| crystal | system | theory | remark | binding energy E$_{b}$ of the oxygen 1s level with respect to the vacuum level of the surface without adsorbates (calibrated to one measured line) [eV] | O 1s core-level shift with respect to the substrate line [eV] |
|---|---|---|---|---|---|
| aminated monoclinic HfO$_{2}$(001) (bridging NH$_{2}$: 3.8 nm⁻², bridging OH: 3.8 nm⁻²) | O atom (bonded to H and C, and to Hf of the surface; accepting an H bond from N, donating an H bond to O) of intact adsorbed iPrOH, 0.95 nm⁻² coverage | HSE06 ΔSCF on r2SCAN+rVV10 geometries | its lab check passed, but had no case like this; the surface is metastable, as it has a lower form | 537.72 | 3.03 |
| (101) surface of α-cristobalite SiO$_{2}$ with a single-silanol density of 4.9 nm⁻² | O atom (in C2H6O2Sb; bonded to H and Sb; accepting an H bond from O, donating an H bond to O) of the adsorbed product of the step O-Sb(OEt)2* + H2O → O-Sb(OH)(OEt)* + EtOH (earlier: Sb(OEt)3 binds at O-H and loses OEt as EtOH), 0.61 nm⁻² coverage | PBEsol ΔSCF on r2SCAN+rVV10 geometries | its lab check passed, but had no case like this; the product may have lower forms; less sure, as electrons probably drifted into a level that the hole pulls down | 537.84 | -0.10 |